Simulation summary

Task: estimate the HSE06@PBE result for a sheet of WSSe (two layers, parallel, Se over S) (remark: doubtful).
Answer: CBM depth below vacuum 4.35 eV